ZrRuCoMg (F-43m), lattice fixed to that of ZrRuCoAl
functional: GGA-PBEsol
density of states N(E) averaged over approximately EF ± 0.2 eV: 0.739 states/eV per atom
average vF: 3.791 10⁵ m/s
largest atomic spin magnetic moment: 0.000 Bohr magnetons

niobium dioxide (I41/amd), under biaxial strain of -1.5% in the (001) plane
functional: r²SCAN
density of states N(E) averaged over approximately EF ± 0.2 eV: 0.215 states/eV per atom
total energy per atom referenced to zero strain: 13.25 meV atom⁻¹
direction-averaged in-plane stress σip (positive for tension): -12.08 GPa

WC-type ruthenium monoboride, at 1.5 GPa
functional: HSE12s
density of states N(E) averaged over approximately EF ± 0.2 eV: 0.197 states/eV per atom
average vF: 9.274 10⁵ m/s

Ba2In (P-62m)
functional: WC
remark: doubtful
density of states N(E) averaged over approximately EF ± 0.2 eV: 1.213 states/eV per atom

Sc3CoAl (P63/mmc)
functional: GGA-PBEsol
density of states N(E) averaged over approximately EF ± 0.2 eV: 0.904 states/eV per atom

Fe2MnPd (Fm-3m), at 10 GPa
functional: HSE
density of states N(E) averaged over approximately EF ± 0.2 eV: 0.493 states/eV per atom
spin polarization near the Fermi level: -54.01 %
largest atomic spin magnetic moment: 3.531 Bohr magnetons

LaZnP (P63/mmc)
functional: GGA-PBEsol
remark: doubtful
density of states N(E) averaged over approximately EF ± 0.2 eV: 0.245 states/eV per atom

ordered Sr0.5Ca0.5Pt2Sb2 (P4mm), under biaxial strain of +3% in the (001) plane
functional: rSCAN
remark: doubtful
density of states N(E) averaged over approximately EF ± 0.2 eV: 0.499 states/eV per atom